According to DFT (PBEsol), trigonal GaAl$_{5}$SbAs$_{5}$ (P3m1, no. 156) has a theoretical band gap of 0.16 eV.
According to DFT (PBEsol), monoclinic Na$_{2}$HgSiS$_{2}$Se$_{2}$ (C2, no. 5) has a mean electron mass of 0.19 m_e.
At the r²SCAN+D3(BJ) level, HfZrTiS6 (Cm, No. 8) (+2.4% [010] uniaxial strain, lateral dimensions fixed) (remark: without LO-TO splitting) shows a top optical phonon of 351 cm-1.
According to DFT (PBEsol), tetragonal Rb$_{2}$SeI$_{4}$ (I4/mmm, no. 139) has an elastic constant C13 of 4.92 GPa, an elastic constant C33 of 13.85 GPa, an elastic constant C44 of 4.98 GPa, a Poisson's ratio (Hill average) of 0.254, a longitudinal speed of sound in a polycrystal of 1.980 km/s and a transverse speed of sound in a polycrystal of 1.138 km/s.
According to DFT (PBEsol), monoclinic LaCN$_{2}$Br (P2$_{1}$/m, no. 11) (at the lattice parameters of LaCN$_{2}$Cl) (remark: without LO-TO splitting) has a top optical phonon of 2054 cm-1.
According to DFT (r2SCAN), tetragonal RuPtCoNi$_{5}$ (P4/mmm, no. 123) has an energy of formation of 0.01 eV/atom.
According to DFT (PBEsol), rhombohedral Ga$_{2}$LuAlS$_{6}$ (R3, no. 146) has a theoretical smallest direct gap of 1.346 eV.
At the DFT (r2SCAN) level, orthorhombic ScGaAl$_{2}$N$_{4}$ (Cmmm, no. 65) (external pressure of 4 GPa) shows a theoretical smallest direct gap of 2.751 eV.
At the PBEsol+D3 level, tetragonal Cs$_{2}$GeCl$_{5}$Br (I4mm, no. 107) shows an elastic constant C13 of 15.39 GPa, an elastic constant C33 of 26.96 GPa, an elastic constant C44 of 13.18 GPa, a Poisson's ratio (Hill average) of 0.283, a longitudinal speed of sound in a polycrystal of 2.862 km/s and a transverse speed of sound in a polycrystal of 1.573 km/s.
According to r²SCAN+D3(BJ)-ATM, hexagonal La$_{2}$ScAlO$_{6}$ (P$\bar{6}$m2, no. 187) has a hole mass (harmonic mean over directions) of 1.515 m_e.
At the B3PW91 level, cubic CaHfIrAl (F$\bar{4}$3m, no. 216) shows an onset of strong absorption (10 per μm) of 2.654 eV, a reflectance at 589 nm of 42.43 %, a refractive index at 589 nm of 4.737, an extinction coefficient at 589 nm of 0.000, a refractive index at 193 nm of 1.724 and an extinction coefficient at 193 nm of 3.008.
At the DFT (r2SCAN) level, tetragonal ZnNi$_{4}$AlP (P4/mmm, no. 123) shows a density of 7.252 g/cm³, a mean distance to the nearest neighbour of 2.329 Å, a lattice constant a of 3.663 Å, a lattice constant c of 6.110 Å and a mean distance from the Zn site to its 12 nearest neighbours of 2.555 Å.
At the rSCAN level, TaCu3 (Fm-3m) shows a density of states within about 0.2 eV of the Fermi level of 0.345 states/eV per atom and a mean Fermi velocity of 4.717 10⁵ m/s.
According to optB88-vdW, orthorhombic LuScS$_{2}$BrCl (Pmm2, no. 25) has a volume of 25.3 Å³/atom.
According to SG4, Hg2SeTe (R3m) has a volume of 31.7 Å³/atom.
At the HSE06+D3 level, HRhS2 (Pmn21) (-2% biaxial strain in the (010) plane) (remark: doubtful: the k-points may have missed a band edge, or a crossing of bands) shows a theoretical band gap of 1.55 eV.
At the PET-OMat-S (machine-learned potential) level, tetragonal TiIr$_{2}$Al (I4/mmm, no. 139) shows an elastic constant C44 of 104.4 GPa, a Poisson's ratio (Hill average) of 0.303, a longitudinal speed of sound in a polycrystal of 5.251 km/s, a transverse speed of sound in a polycrystal of 2.789 km/s and an elastic Debye temperature of 380.5 K.
According to rVV10, V2PtS4Se2 (C2/m) has a net moment of 0.24 μB/atom.
At the DFT (r2SCAN) level, hexagonal TiNi$_{6}$P$_{4}$ (P$\bar{6}$m2, no. 187) shows an energy of formation of -0.62 eV/atom.
According to CHGNet 0.3.0 (machine-learned potential), Ni2B (I4/mcm) (remark: without LO-TO splitting) has a top optical phonon of 382 cm-1.
At the DFT (PBEsol) level, trigonal HgSbP (P3m1, no. 156) shows a density of states within about 0.2 eV of the Fermi level of 0.293 states/eV per atom, a mean Fermi velocity of 9.548 10⁵ m/s, a shear modulus (Hill average) of 18.27 GPa, a Young's modulus (Hill average) of 48.51 GPa, an elastic constant C11 of 89.86 GPa and an elastic constant C12 of 24.73 GPa.
According to SevenNet-0 (machine-learned potential), tetragonal TaCo$_{4}$Al$_{5}$ (P4/mmm, no. 123) has an energy of formation of -0.58 eV/atom.
According to DFT (r2SCAN), tetragonal NaCuHgSnSe$_{4}$ (I$\bar{4}$, no. 82) ((110) in-plane biaxial strain of -1.2%) has a lattice constant c of 12.57 Å, a density of 5.537 g/cm³, a mean distance to the nearest neighbour of 2.515 Å, a shortest distance from Hg to its first shell of neighbours of 2.681 Å, a longest distance from Hg to its first shell of neighbours of 2.684 Å and a strain normal to the (110) plane of 1.123 %.
According to DFT (r2SCAN), hexagonal Ti$_{4}$ZnInN$_{2}$ (P$\bar{6}$m2, no. 187) (-1% strain applied along the [1$\bar{1}$00] axis) has a volume of 13.6 Å³/atom.